## SiO₂ (amorphous, free surface OH: 1.4 nm⁻²), etch step (*O)2SiF2 + HF(g) → (*O)SiF3 + *OH (HF breaking the Si-O back bond; once the site has reacted with 1 HF), central Si with r(Si–F) = 1.58, 1.58 Å and r(Si–O) = 1.59, 1.60 Å before reaction, scissile bond 1.60 Å, A_cell = 1.45 nm²
HSE06-D3(BJ)//r2SCAN+rVV10 with a ωB97M-V cluster correction results
remark: r2SCAN+rVV10 missed its lab check on barriers; one patch of a glass that a learned potential made; one site of one small amorphous model; the surface is metastable, as it has a lower form
activation barrier (from the adsorbed state): 1.02 eV
transition-state energy (relative to the separated reactants): 0.59 eV
reverse barrier: 0.95 eV